Simulation summary

| compound | space group | system | method | remark | substitution energy [eV] |
|---|---|---|---|---|---|
| Ca₂PdPt₃Zn₄ | C222, #21 | Ag dopant on a Zn site (Ag_{Zn}) (site 2 of 3), 1 out of 12 | optB88-vdW | doubtful: it includes the strain energy of another functional's geometry | 0.83 |
| Pb2SeTe | R3m | As substituting for Se, 1 in 7 | hybrid DFT (HSE06) | doubtful: it includes the strain energy of another functional's geometry | 1.87 |
| GaHf₄InN₂ | P-6m2, #187 | S dopant on a N site (S_{N}), 1 out of 8 | DFT-PBEsol | doubtful | 2.09 |
| CoGaSn | F-43m | Zn substituting for Ga, 1 in 8 | hybrid DFT (HSE06) | - | 0.46 |